DFT results

orthorhombic Pb2ZrTiO6 (space group Amm2, #38), neutral v_O (next to 1 Ti and 1 Zr), 30-atom supercell, referenced to the pure elements by WC (remark: doubtful: it includes the strain energy of another functional's geometry) → defect formation enthalpy ΔHf 5.28 eV
monoclinic BiSbO4 (space group C2/c, #15), neutral Sb_Bi, 36-atom supercell, referenced to the pure elements by PBE+D3(BJ) (remark: doubtful: it includes the strain energy of another functional's geometry) → defect formation enthalpy ΔHf 0.15 eV
MnCoNi6 (space group P4/mmm), neutral Ni vacancy (next to 4 Mn and 8 Ni), 32-atom cell, from the pure elements by PBEsol → defect formation enthalpy ΔHf 1.78 eV
trigonal WSnS2Se2 (space group P3m1, #156), neutral v_Se (next to 3 W), 24-atom supercell, referenced to the pure elements by PET-OMat-S (machine-learned potential) (remark: doubtful: it includes the strain energy of another functional's geometry) → defect formation enthalpy ΔHf 3.49 eV
Cs2LiGaF6 (space group P-3m1), neutral F vacancy, 30-atom cell, from the pure elements by PBEsol → defect formation enthalpy ΔHf 5.52 eV
MgSiO3 (space group C2/m), neutral O vacancy (next to 1 Mg and 2 Si), 30-atom cell, from the pure elements by PBEsol → defect formation enthalpy ΔHf 6.62 eV
cubic AgCd (space group Pm-3m, #221), neutral v_Ag, 32-atom simulation cell, Ag-rich chemical potentials by PET-MAD-S 1.6 (machine-learned potential) → defect formation enthalpy ΔHf 0.34 eV
monoclinic NbW2MoSi8 (space group P2/m, #10), neutral v_W (site 1 of 2), 24-atom supercell, referenced to the pure elements by PET-OMat-S (machine-learned potential) → defect formation enthalpy ΔHf 3.68 eV
cubic SrTiO3, neutral v_Sr, 35-atom supercell, referenced to the pure elements by SevenNet-0 (machine-learned potential) → defect formation enthalpy ΔHf 7.91 eV
Ge5SnN8 (space group Pm), neutral N vacancy (site 5 of 8), 28-atom cell, from the pure elements by PBEsol (remark: doubtful: it includes the strain energy of another functional's geometry) → defect formation enthalpy ΔHf 0.92 eV
rock-salt HfN (space group Fm-3m, #225), neutral N_i, 32-atom simulation cell, Hf-rich chemical potentials by WC (remark: doubtful: it includes the strain energy of another functional's geometry) → defect formation enthalpy ΔHf 6.44 eV
LaMo6S8 (space group R-3), neutral Mo vacancy, 30-atom cell, from the pure elements by PBEsol (remark: doubtful: it includes the strain energy of another functional's geometry) → defect formation enthalpy ΔHf 2.91 eV
Pt, neutral v_Pt, 27-atom supercell, referenced to the pure elements by r2SCAN (remark: doubtful) → defect formation enthalpy ΔHf 0.63 eV [measured: Pt (Fm-3m): vacancy formation energy 1.5 eV (approximate value)]
tetragonal SnCuPF (space group P4/mmm, #123), neutral v_P, 32-atom supercell, referenced to the pure elements by PBE → defect formation enthalpy ΔHf 0.93 eV
stannite Cu2HgGeS4 (space group I-42m), neutral Hg vacancy, under +1.5% of biaxial strain in the (001) plane, 32-atom cell, from the pure elements by PBEsol → defect formation enthalpy ΔHf 1.17 eV
trigonal Ta2Se3S (space group P3m1, #156), neutral v_S, 24-atom supercell, referenced to the pure elements by LDA (remark: doubtful: it includes the strain energy of another functional's geometry) → defect formation enthalpy ΔHf 3.69 eV
monoclinic AlB4P5 (space group Cm, #8), neutral v_P (site 4 of 5), 30-atom supercell, referenced to the pure elements by PW91 (remark: doubtful: it includes the strain energy of another functional's geometry) → defect formation enthalpy ΔHf 4.97 eV
spinel ZnGa2O4 (space group Fd-3m), neutral Ga-on-Zn antisite, 28-atom cell, from the pure elements by r2SCAN → defect formation enthalpy ΔHf 1.37 eV
rhombohedral Cd2SSe (space group R3m, #160), neutral S_Se, 28-atom supercell, referenced to the pure elements by PBE (remark: doubtful: it includes the strain energy of another functional's geometry) → defect formation enthalpy ΔHf -0.30 eV
monoclinic In2GaAl3N6 (space group Cm, #8), neutral Ga_In (site 1 of 2), 36-atom supercell, referenced to the pure elements by PBEsol → defect formation enthalpy ΔHf -1.38 eV
monoclinic Ta2O5 (space group Cm, #8), neutral v_O (site 8 of 11), 42-atom simulation cell, O-rich chemical potentials by MACE-MPA-0 (machine-learned potential) → defect formation enthalpy ΔHf 3.96 eV
tetragonal GeSi2N4 (space group I-42d, #122), neutral v_N, 28-atom supercell, referenced to the pure elements by PBE → defect formation enthalpy ΔHf 4.04 eV
rhombohedral ZnSiN2 (space group R3m, #160), neutral v_N (next to 1 Si), 28-atom supercell, referenced to the pure elements by PET-OMat-S (machine-learned potential) → defect formation enthalpy ΔHf 1.10 eV
Rb2SnBr3Cl3 (space group Fmm2), neutral Sn vacancy, 36-atom cell, from the pure elements by r2SCAN → defect formation enthalpy ΔHf 5.88 eV